DFT results

[scalar-relativistic LDA] an isolated pair of neutral Rh and Sb atoms, lowest electronic state found, spin-unrestricted (remark: unlike r2SCAN's): net number of unpaired spins (0.45 Å apart) = 0.00, net number of unpaired spins (0.6 Å apart) = 2
[scalar-relativistic r²SCAN] an isolated pair of neutral Tc and Hg atoms, lowest electronic state found, spin-unrestricted: net number of unpaired spins (0.4 Å apart) = 3, net number of unpaired spins (0.5 Å apart) = 1, net number of unpaired spins (0.6 Å apart) = 1, net number of unpaired spins (0.7 Å apart) = 1, net number of unpaired spins (0.8 Å apart) = 3, net number of unpaired spins (0.9 Å apart) = 3
[scalar-relativistic Hartree-Fock] an isolated pair of neutral Li and V atoms, lowest electronic state found, spin-unrestricted (remark: unlike r2SCAN's): net number of unpaired spins (0.125 Å apart) = 4, net number of unpaired spins (0.2 Å apart) = 0.00, net number of unpaired spins (0.25 Å apart) = 0.00, net number of unpaired spins (0.3 Å apart) = 0.00, net number of unpaired spins (1 Å apart) = 4, net number of unpaired spins (1.1 Å apart) = 4
[scalar-relativistic r²SCAN] single gas-phase pair of neutral Ar and Co atoms, most stable electronic state found within the spin-unrestricted approach (remark: spin-contaminated, so the true ground state's may differ): net number of unpaired spins (1.8 Å apart) = 1
[scalar-relativistic ωB97M-V] single gas-phase pair of neutral Mn and Hg atoms, most stable electronic state found within the spin-unrestricted approach (remark: unlike r2SCAN's): net number of unpaired spins (0.6 Å apart) = 1, net number of unpaired spins (0.7 Å apart) = 1, net number of unpaired spins (0.8 Å apart) = 1, net number of unpaired spins (0.9 Å apart) = 1, net number of unpaired spins (1.5 Å apart) = 3
[scalar-relativistic LDA] single gas-phase pair of neutral B and Rh atoms, most stable electronic state found within the spin-unrestricted approach (remark: unlike r2SCAN's): net number of unpaired spins (0.2 Å apart) = 0.00
[scalar-relativistic MP2] an isolated pair of neutral Ca and W atoms, lowest electronic state found, spin-unrestricted (remark: unlike r2SCAN's): net number of unpaired spins (1.4 Å apart) = 2, net number of unpaired spins (1.5 Å apart) = 2, net number of unpaired spins (1.6 Å apart) = 2, net number of unpaired spins (1.8 Å apart) = 2, net number of unpaired spins (2.2 Å apart) = 6
[scalar-relativistic ωB97M-V] single gas-phase pair of neutral Ir and Hg atoms, most stable electronic state found within the spin-unrestricted approach (remark: unlike r2SCAN's): net number of unpaired spins (2.2 Å apart) = 1